DFT results

We ran r2SCAN+rVV10 on amorphous As39Sb24Se37 (remark: a learned potential made the glass; this method failed its lab check; its conductivities tend to be low) and found that its Allen–Feldman κ at 100 K is 0.145 W/(m K), its Allen–Feldman κ at 150 K is 0.153 W/(m K), its Allen–Feldman κ at 200 K is 0.157 W/(m K), its Allen–Feldman κ at 250 K is 0.159 W/(m K), its Allen–Feldman κ at 400 K is 0.161 W/(m K) and its Allen–Feldman κ at 500 K is 0.161 W/(m K). We ran r2SCAN+rVV10 on amorphous Ge–S (49 at.% Ge and 51 at.% S) (remark: a learned potential made the glass; this method failed its lab check; its conductivities tend to be low) and found that its Allen–Feldman κ at 600 K is 0.279 W/(m K). When amorphous Sb–Te (15 at.% Sb and 85 at.% Te) is calculated with r2SCAN+rVV10 (remark: a learned potential made the glass; this method failed its lab check; its conductivities tend to be low), the Allen–Feldman κ at 100 K is 0.142 W/(m K), the Allen–Feldman κ at 150 K is 0.147 W/(m K), the Allen–Feldman κ at 200 K is 0.149 W/(m K), the Allen–Feldman κ at 250 K is 0.150 W/(m K), the Allen–Feldman κ at 400 K is 0.151 W/(m K) and the Allen–Feldman κ at 500 K is 0.151 W/(m K). We ran r2SCAN+rVV10 on amorphous Zr61Sr39 oxide (remark: a learned potential made the glass; this method failed its lab check; its conductivities tend to be low) and found that its Allen–Feldman κ at 600 K is 0.890 W/(m K). We ran r2SCAN+rVV10 on amorphous Zr₀.₅₅Ta₀.₂₁Al₀.₁₇Lu₀.₀₇Ox (remark: a learned potential made the glass; this method failed its lab check; its conductivities tend to be low) and found that its Allen–Feldman κ at 600 K is 1.09 W/(m K). We ran r2SCAN+rVV10 on amorphous Ge–Si–Se (44 at.% Ge, 22 at.% Si and 34 at.% Se) (remark: a learned potential made the glass; this method failed its lab check; its conductivities tend to be low) and found that its Allen–Feldman κ at 600 K is 0.256 W/(m K). When amorphous SiCNH (atomic ratio Si:C:N:H = 10:63:7:20, density 2.733 g/cm³) is calculated with r2SCAN+rVV10 (remark: a learned potential made the glass; the glass is under strong stress; this method failed its lab check; its conductivities tend to be low), the Allen–Feldman κ at 600 K is 2.02 W/(m K). When amorphous Si₀.₅Ca₀.₄P₀.₁Ox is calculated with r2SCAN+rVV10 (remark: a learned potential made the glass; this method failed its lab check; its conductivities tend to be low), the Allen–Feldman κ at 600 K is 0.899 W/(m K).